Calculated properties

TiVO4 in I-4m2 by SevenNet-l3i5 (machine-learned potential) => elastic constant C11 155.0 GPa, elastic constant C12 235.1 GPa, elastic constant C13 113.2 GPa, elastic constant C33 161.5 GPa, elastic constant C44 36.27 GPa
tetragonal Ga2WTi2 in P4/mbm, #127 by PET-OMat-S (machine-learned potential) => elastic constant C11 191.0 GPa, elastic constant C12 210.6 GPa, elastic constant C13 99.62 GPa, elastic constant C33 212.1 GPa, elastic constant C44 106.2 GPa
tetragonal Ag2AuMg3 in P4/mmm, #123 by EAM (force field) => elastic constant C11 71.28 GPa, elastic constant C12 87.40 GPa, elastic constant C13 76.93 GPa, elastic constant C33 86.63 GPa, elastic constant C44 47.93 GPa
tetragonal ordered In0.5Sc0.5BN2 in I-42m, #121, in the unit cell of InGaB2N4 by DFT-PBEsol => elastic constant C11 338.9 GPa, elastic constant C12 196.6 GPa, elastic constant C13 236.6 GPa, elastic constant C33 482.2 GPa, elastic constant C44 -17.39 GPa
cubic PbPo in F-43m, #216 by DFT (LDA) (remark: doubtful: the cell is unstable against strain in DFT) => elastic constant C11 29.81 GPa, elastic constant C12 28.63 GPa, elastic constant C44 -8.85 GPa
NiAg3InBi in P3m1 by PET-OMat-S (machine-learned potential) => elastic constant C11 110.6 GPa, elastic constant C12 79.67 GPa, elastic constant C13 56.08 GPa, elastic constant C33 72.22 GPa, elastic constant C44 12.07 GPa
tetragonal Ru5AgCo4 in P4/mmm, #123, in the unit cell of Co4AgAl5 by DFT-r2SCAN (remark: doubtful) => elastic constant C11 243.5 GPa, elastic constant C12 194.1 GPa, elastic constant C13 250.2 GPa, elastic constant C33 284.8 GPa, elastic constant C44 173.0 GPa
trigonal Ca2SbI in P3m1, #156 by DFT (LDA) => elastic constant C11 48.29 GPa, elastic constant C12 19.92 GPa, elastic constant C13 21.75 GPa, elastic constant C33 57.55 GPa, elastic constant C44 -1.91 GPa
tetragonal Zn2WHf5 in I4/mmm, #139 by PET-OMAD-S (machine-learned potential) (remark: doubtful: the cell is unstable against strain in DFT) => elastic constant C11 177.9 GPa, elastic constant C12 75.07 GPa, elastic constant C13 108.7 GPa, elastic constant C33 113.3 GPa, elastic constant C44 72.40 GPa
trigonal AgRbSiH6 in P312, #149 by DFT-PBEsol (remark: doubtful: the cell is unstable against strain in DFT) => elastic constant C11 32.47 GPa, elastic constant C12 49.72 GPa, elastic constant C13 14.46 GPa, elastic constant C33 34.42 GPa, elastic constant C44 -0.96 GPa
rhombohedral GaCu6 in R-3m, #166, in the unit cell of Cu6Pb by PET-OMAD-S (machine-learned potential) => elastic constant C11 148.1 GPa, elastic constant C12 67.59 GPa, elastic constant C13 42.18 GPa, elastic constant C33 33.58 GPa, elastic constant C44 22.12 GPa
tetragonal GaAg2Ca3 in P4/mmm, #123 by DFT-HSE06 (remark: doubtful) => elastic constant C11 53.36 GPa, elastic constant C12 23.37 GPa, elastic constant C33 52.14 GPa
rhombohedral AuLi3S2 in R32, #155 by DFT-PBEsol => elastic constant C11 42.61 GPa, elastic constant C12 31.20 GPa, elastic constant C13 20.60 GPa, elastic constant C33 33.61 GPa, elastic constant C44 -3.08 GPa
hexagonal TiC in P-6m2, #187 by PET-OMat-S (machine-learned potential) (remark: doubtful: the cell is unstable against strain in DFT) => elastic constant C11 379.4 GPa, elastic constant C12 72.04 GPa, elastic constant C13 150.9 GPa, elastic constant C33 449.4 GPa, elastic constant C44 -30.31 GPa
LiO4Cl in P42/nmc by DFT-PBEsol => elastic constant C11 4.47 GPa, elastic constant C12 3.63 GPa, elastic constant C13 4.51 GPa, elastic constant C33 78.35 GPa, elastic constant C44 -0.52 GPa
tetragonal MoZr7 in I4/mmm, #139 by PET-OMat-S (machine-learned potential) => elastic constant C11 107.5 GPa, elastic constant C12 74.27 GPa, elastic constant C13 80.31 GPa, elastic constant C33 93.08 GPa, elastic constant C44 -6.42 GPa
trigonal Al4Ga3BN8 in P3m1, #156 by PET-OMat-S (machine-learned potential) => elastic constant C11 250.5 GPa, elastic constant C12 223.6 GPa, elastic constant C13 87.09 GPa, elastic constant C33 419.9 GPa, elastic constant C44 92.99 GPa
trigonal CoMoW in P3m1, #156 by MACE-MPA-0 (machine-learned potential) => elastic constant C11 266.0 GPa, elastic constant C12 276.3 GPa, elastic constant C13 152.9 GPa, elastic constant C33 316.2 GPa, elastic constant C44 -184.5 GPa
trigonal Ti3Hf3CN2 in P31m, #157 by DFT-PBEsol (remark: doubtful: the cell is unstable against strain in DFT) => elastic constant C11 326.4 GPa, elastic constant C12 48.27 GPa, elastic constant C13 87.50 GPa, elastic constant C33 320.4 GPa, elastic constant C44 -18.47 GPa
B2 NbRu in Pm-3m by BEEF-vdW (remark: doubtful: the cell is unstable against strain in DFT) => elastic constant C11 138.5 GPa, elastic constant C12 272.6 GPa, elastic constant C44 70.37 GPa
cubic OsMn2Si in F-43m, #216 by DFT-PBEsol => elastic constant C11 407.4 GPa, elastic constant C12 204.4 GPa, elastic constant C44 164.5 GPa, Voigt-Reuss-Hill Poisson ratio ν_VRH 0.286, isotropic aggregate V_P 6.266 km/s, transverse acoustic velocity v_T in polycrystalline form 3.428 km/s
cubic GaNiAuTi in F-43m, #216 by DFT-r2SCAN (remark: doubtful: the cell is unstable against strain in DFT) => elastic constant C11 158.5 GPa, elastic constant C12 169.7 GPa, elastic constant C44 53.00 GPa
cubic AuSb2 in Fm-3m, #225, in the unit cell of AuAl2 by PET-OMAD-S (machine-learned potential) => elastic constant C11 392.5 GPa, elastic constant C12 312.1 GPa, elastic constant C44 -1.74 GPa
trigonal Cu2Se in P-3m1, #164 by MACE-MPA-0 (machine-learned potential) => elastic constant C11 126.1 GPa, elastic constant C12 67.36 GPa, elastic constant C13 63.09 GPa, elastic constant C33 95.02 GPa, elastic constant C44 14.98 GPa
tetragonal GaNbTiHf in P4mm, #99, in the unit cell of HfTiNbSn by PET-MAD-S 1.6 (machine-learned potential) => elastic constant C11 87.97 GPa, elastic constant C12 91.01 GPa, elastic constant C13 74.46 GPa, elastic constant C33 122.8 GPa, elastic constant C44 45.03 GPa
cubic SnCuNi2 in F-43m, #216 by PET-OMat-S (machine-learned potential) => elastic constant C11 138.3 GPa, elastic constant C12 151.5 GPa, elastic constant C44 83.30 GPa
rhombohedral Co3FeSc2 in R-3m, #166 by DFT-HSE06 (remark: doubtful: the k-mesh, or the interpolation on it, may be too coarse) => elastic constant C11 -3.63 GPa, elastic constant C12 167.5 GPa, elastic constant C13 108.5 GPa, elastic constant C33 62.08 GPa, elastic constant C44 -145.5 GPa
tetragonal CClP in I4mm, #107 by r2SCAN+D3(BJ) => elastic constant C11 3.43 GPa, elastic constant C12 5.28 GPa, elastic constant C13 1.11 GPa, elastic constant C33 14.12 GPa, elastic constant C44 -1.29 GPa
trigonal In2CuAu2Pd in P3m1, #156 by PET-OMat-S (machine-learned potential) => elastic constant C11 136.2 GPa, elastic constant C12 99.92 GPa, elastic constant C13 69.23 GPa, elastic constant C33 140.9 GPa, elastic constant C44 5.76 GPa
trigonal Ga2Sb4N3P3 in P3m1, #156 by DFT-PBEsol (remark: doubtful: the cell is unstable against strain in DFT) => elastic constant C11 84.22 GPa, elastic constant C12 66.47 GPa, elastic constant C13 16.90 GPa, elastic constant C33 55.21 GPa, elastic constant C44 -48.22 GPa
SiH4 in I-43m by vdW-DF3-opt2 => elastic constant C11 4.57 GPa, elastic constant C12 4.42 GPa, elastic constant C44 6.07 GPa
trigonal Ga3InN3Sb in P3m1, #156 by DFT-PBEsol (remark: doubtful: the cell is unstable against strain in DFT) => elastic constant C11 176.0 GPa, elastic constant C12 68.77 GPa, elastic constant C13 24.40 GPa, elastic constant C33 72.19 GPa, elastic constant C44 -24.38 GPa